{"formula": "reaction Al(CH3CH(CH2)CH3)3* → Al(CH3CH(CH2)CH3)2* + CH3CH(CH2)CH3* on Al/Cu-terminated η2-CuAl(001) (axes b < c < a)", "xc": "RPBE//rev-vdW-DF2", "ETS − E(gas-phase reactant) [eV]": 0.53}
{"formula": "cubic perovskite STO", "case": "point defect Ir_{Ti}", "xc": "DD-RSH-CAM", "remark": "a charge may not be stable", "emission bandwidth at 300 K for electron capture by a center of charge +1 [eV]": 0.67}
{"formula": "Si(100)-(2×1):Cl with one Cl per dimer atom", "case": "etch step (*O)2(*SiCl)SiCl → the surface without it + SiCl2(g) (SiCl2 leaving, with its neighbour's Cl; O inserted in two of its back bonds), 1.18 nm² supercell", "xc": "HSE06-D3(BJ)//r2SCAN+rVV10", "remark": "r2SCAN+rVV10 missed its lab check on barriers; a spin crossing wasn't calculated; for the first to leave a perfect terrace; its electronic state is in doubt; other bonds change too; the products lie above the transition state; the saddle covers only part of the step", "energy barrier [eV]": 3.12}
{"formula": "a free-standing (10-10) film of 6 cation layers cut from wurtzite (P63mc) ZnO", "case": "2×1 cell, bare, doped with 1 Ca for Zn per 34 Å² cell, dopants in the second cation layer", "xc": "r2SCAN+rVV10", "remark": "not checked against measurements", "mean effective coordination number (ECoN) of Ca": 4.0, "avg. bond length (Ca) [Å]": 2.200, "avg. Ca partial charge (Bader) [e]": 1.54, "mean change in the vectors of bonds distant from the dopant sites [Å]": 0.02}
{"formula": "amorphous In-Ga-O with In:Ga = 1:1", "case": "In atom (bonded to 5 O; 2.46 Å from the defect) at an O vacancy (charge 0; the missing O was bonded to 3 In and 1 Ga; nearest metals Ga at 1.5 Å, In at 2.0 Å, In at 2.4 Å, In at 2.5 Å and Ga at 3.5 Å)", "xc": "r2SCAN", "remark": "such values missed their lab check, which had only other elements; a learned potential made the glass", "C_Q (e²qQ/h) of ¹¹⁵In [MHz]": -323, "EFG asymmetry parameter η": 0.76}
{"formula": "substrate-free HfO2 film 6 cation layers thick, cut parallel to the (-111) plane of the monoclinic P21/c crystal", "case": "2 H2O adsorbed on each surface per 44 Å² cell", "xc": "r2SCAN+rVV10", "remark": "not checked against measurements", "mean bond distance from surface OH to its 2 neighbouring cations [Å]": 2.19, "mean QTAIM charge of surface OH with 2 nearest-neighbour cations [e]": -0.69, "average M–H2O bond length for surface H2O coordinated to 1 cation [Å]": 2.27, "avg. H2O Bader charge (at the surface, bound to 1 cation) [e]": 0.02}
{"formula": "hydroxylated α-Al2O3(0001), with 15.3 bridging OH per nm²", "case": "reaction O-GaMe2* + H2O → O-GaMe(OH)* + CH4 (co-reactant's ligand exchange; following O-H* + GaMe3 → O-GaMe2* + CH4; the grafted Ga is bonded to one O and one OH of the surface), 1.37 nm² cell", "xc": "transition-state theory on r2SCAN+rVV10", "remark": "this method missed its lab check on barriers", "lg(k/s⁻¹) for passage over the barrier from the adsorbed state at 300 °C": 4.1, "lg(k/s⁻¹) for passage over the barrier from the adsorbed state at 400 °C": 5.5}
{"formula": "the reaction TiCl4* → TiCl3* + Cl* on Al-terminated Al3Ti(110) precovered with 17.9 Ti per nm²", "case": "1.4 nm² cell", "xc": "harmonic transition-state theory on RPBE//rev-vdW-DF2", "remark": "the surface itself rearranges; the program warned about an electronic state; it may split as it lands; may be too fast, as any rise to the separated fragments isn't counted", "log10 of the forward rate coefficient in s⁻¹ at 200 °C": 12.4, "log10 of the forward rate coefficient in s⁻¹ at 300 °C": 12.5, "log10 of the forward rate coefficient in s⁻¹ at 400 °C": 12.5}
{"formula": "zinc-blende SiGe", "sg": "F-43m", "case": "interstitial O next to interstitial O, an ordered alloy, charge 0, Cs symmetry, local vibrational mode: the 4th highest of 7, mainly a stretch of Ge-O", "xc": "r2SCAN", "change in harmonic vibrational wavenumber when oxygen-18 replaces both oxygen-16 atoms of the defect [1/cm]": -15.0}
{"formula": "isolated Sn adatom at a close-packed step edge of Nb(110)", "xc": "PBEsol", "remark": "the same calculation in r2SCAN+rVV10 missed its lab check on metal adatoms", "adsorption energy at the step foot, relative to the free atom (negative = bound) [eV]": -5.322}
{"formula": "SiH2Cl on Ni-terminated δ-Ni2Si(100) (b < a < c setting) with 13.4 Si nm⁻² preadsorbed", "case": "1.05 nm² surface supercell", "xc": "RPBE//rev-vdW-DF2", "remark": "the same calculation in rev-vdW-DF2 missed its lab check on clean surfaces; the surface itself rearranges", "E_f [SiH4(g)/HCl(g)/H2(g) reference] [eV]": -1.18, "ΔE_ads relative to the clean surface (positive = weaker adsorption) [eV]": 0.76}
{"formula": "the gas-phase oxidative addition Rh(MeCp) + SiHCl3 → RhH(SiCl3)(MeCp)", "xc": "ωB97M-V//ωB97X-D3(BJ)", "remark": "this method missed its lab check on transition metals' reaction enthalpies; an atom bridges the metal and another atom in the product", "reaction enthalpy ΔHr (298 K) [kJ/mol]": -211.2, "Gibbs free energy of reaction at 100 °C and 1 bar [kJ/mol]": -140.1, "Gibbs free energy of reaction at 200 °C and 1 bar [kJ/mol]": -120.2, "Gibbs free energy of reaction at 300 °C and 1 bar [kJ/mol]": -100.3, "Gibbs free energy of reaction at 400 °C and 1 bar [kJ/mol]": -80.6}
{"formula": "a-InGaZnO4 (cooling rate 3 K/ps)", "case": "O atom (bonded to 4 In and 1 Zn; 2.88 Å from the defect) at an O vacancy with one H 2.3 Å away (charge -1; as H on metal; the missing O was bonded to 2 In and 1 Ga; the metals nearest to the vacant site are Ga at 1.4 Å, In at 1.8 Å, In at 2.2 Å, Ga at 3.3 Å and Zn at 3.5 Å)", "xc": "r2SCAN", "remark": "not checked against measurements; a learned potential made the glass; metals trap two of the electrons, and in HSE06 such forms are almost never as stable as charge +1; without the cell's charged background, about 0.2 eV higher per unit of positive charge; with the core hole its sign may differ", "initial-state ΔBE(O 1s) vs. the O mean in the defect-free film [eV]": 0.09, "initial-state contribution to the O 1s binding energy shift, referenced to the same atom with no defect present [eV]": 0.02}
{"formula": "cubic purple gold", "sg": "Fm-3m, cubic", "case": "Hf diffusion by exchange with a vacancy, on the Al sublattice, in a pair with one Al vacancy", "xc": "optB86b-vdW on r2SCAN geometries", "remark": "not checked against measurements; activation energies built on it missed their lab check", "barrier to long-range 3D migration [eV]": 0.91, "E_saddle,max (solute hops) − E_min (solute–vacancy pair) [eV]": 0.67}
{"formula": "LaAlO3 with an amorphous structure", "case": "reaction Al-O + H2 → Al-H + H-O of one molecule with one Al-O bond, at one 1.78 Å bond picked for a low transition state, with the attacked Al bonded to 4 O, and the leaving O to 3 Al and 1 La at angles of 91°, 92° and 175° to the bond, at the transition state", "xc": "r2SCAN+rVV10", "remark": "a learned potential made the glass; the attacked bond doesn't fully break", "imaginary frequency (rest of the glass fixed) [1/cm]": 907, "internuclear distance r between the attacked aluminum and the leaving oxygen [Å]": 1.97, "d(Al–H) between the attacked atom and the attacking atom from the molecule [Å]": 1.81, "distance between the molecule's attacking and transferred hydrogen atoms [Å]": 1.03, "d(O_leaving–H_transferred) [Å]": 1.24}
{"formula": "cubic Y2O3", "sg": "Ia-3", "case": "Al on Y's site next to Ge on Y's site, charge 0, spin 1/2, on the Y site with 6 O at a mean 2.28 Å and the Y site with 6 O at a mean 2.28 Å, about C1 symmetry, nucleus: O with 1 Ge at 1.86 Å and 3 Y at 2.36 to 2.47 Å, 1.86 Å from the atom with the most spin", "xc": "PBEsol on HSE06 geometries", "remark": "this charge is never the stable one", "¹⁷O A_iso [MHz]": -34.0, "anisotropic ¹⁷O hyperfine coupling constant b (A∥ = a + 2b) [MHz]": -9.61, "quadrupolar coupling constant χ of oxygen-17 [MHz]": -4.58, "Voronoi spin population of the atom [electrons]": 0.065}